Simulation summary

## rhombohedral Sn$_{3}$S (space group R$\bar{3}$c, #167)
r2SCAN+rVV10 results
remark: doubtful: it includes the strain energy of another functional's geometry
enthalpy of formation: 0.03 eV atom⁻¹

## hexagonal Ni$_{3}$La$_{2}$Ge (space group P$\bar{6}$m2, #187)
DFT-r2SCAN results
enthalpy of formation: -0.50 eV atom⁻¹

## tetragonal ZnPt$_{4}$Ca$_{3}$ (space group I4/mmm, #139)
DFT-PBEsol results
enthalpy of formation: -0.63 eV atom⁻¹

## orthorhombic TiHfAl$_{4}$O$_{10}$ (space group Amm2, #38)
BEEF-vdW results
enthalpy of formation: -3.13 eV atom⁻¹

## tetragonal In$_{4}$BaGe$_{2}$Si (space group P4/mmm, #123)
SG4 results
remark: doubtful: it includes the strain energy of another functional's geometry
enthalpy of formation: -0.12 eV atom⁻¹

## AuIn5 (space group P4/mmm)
MS-B86bl results
enthalpy of formation: -0.05 eV atom⁻¹

## rhombohedral Al$_{7}$P$_{2}$As$_{3}$N$_{2}$ (space group R3m, #160)
DFT-r2SCAN results
enthalpy of formation: -0.60 eV atom⁻¹

## monoclinic Ga$_{3}$InN$_{3}$Sb (space group Pm, #6)
PET-OMat-S (machine-learned potential) results
enthalpy of formation: 0.03 eV atom⁻¹

## MgCd3Zn2Se6 (space group P3m1)
PBEsol+D3 results
remark: doubtful: it includes the strain energy of another functional's geometry
enthalpy of formation: -0.65 eV atom⁻¹

## hexagonal Ru$_{3}$Sc$_{3}$BP$_{2}$ (space group P$\bar{6}$2m, #189)
PET-OMat-S (machine-learned potential) results
enthalpy of formation: -1.04 eV atom⁻¹

## tetragonal VLiNaKTe$_{4}$ (space group I$\bar{4}$, #82)
DFT-PBEsol results
enthalpy of formation: -0.56 eV atom⁻¹

## wurtzite LaN (space group P63mc)
optB88-vdW results
enthalpy of formation: -1.52 eV atom⁻¹
experiment: LaN (cubic, Fm-3m): formation enthalpy -299.2 kJ/mol (298 K)

## triclinic Hf$_{2}$Se$_{4}$Br$_{3}$Cl (space group P1, #1)
HSE06+D3(BJ) results
enthalpy of formation: -1.37 eV atom⁻¹

## hexagonal MgSnSe$_{2}$ (space group P6$_{3}$mc, #186)
DFT (LDA) results
enthalpy of formation: -0.72 eV atom⁻¹

## tetragonal Sn$_{2}$TiZr$_{5}$ (space group I4/mmm, #139)
GAM results
enthalpy of formation: -0.33 eV atom⁻¹

## Hf2TaN (space group Cmmm)
MACE-MPA-0 (machine-learned potential) results
enthalpy of formation: -0.71 eV atom⁻¹

## tetragonal Au$_{3}$Zr$_{2}$Mg (space group P4/mmm, #123)
DFT-PBEsol results
enthalpy of formation: -0.57 eV atom⁻¹

## HfSnS4 (space group C2/m)
HSE06+D3(BJ) results
enthalpy of formation: -1.19 eV atom⁻¹

## monoclinic Zn$_{2}$Be$_{2}$TeS$_{3}$ (space group Cm, #8)
optPBE-vdW results
enthalpy of formation: -0.86 eV atom⁻¹

## triclinic Ca$_{2}$K$_{2}$IBr$_{5}$ (space group P1, #1)
DFT-HSE06 results
enthalpy of formation: -2.09 eV atom⁻¹

## monoclinic ZrHf$_{2}$S$_{5}$Se (space group Cm, #8)
rVV10 results
enthalpy of formation: -1.63 eV atom⁻¹

## rhombohedral ZrSc$_{2}$CaO$_{6}$ (space group R$\bar{3}$, #148)
DFT-HSE06 results
enthalpy of formation: -3.52 eV atom⁻¹

## orthorhombic Ga$_{4}$Pt$_{2}$MgSr (space group Amm2, #38)
WC results
remark: doubtful: it includes the strain energy of another functional's geometry
enthalpy of formation: -0.64 eV atom⁻¹

## orthorhombic Sn$_{2}$Pb$_{2}$S$_{3}$Te (space group Amm2, #38)
DFT (LDA) results
remark: doubtful: it includes the strain energy of another functional's geometry
enthalpy of formation: -0.45 eV atom⁻¹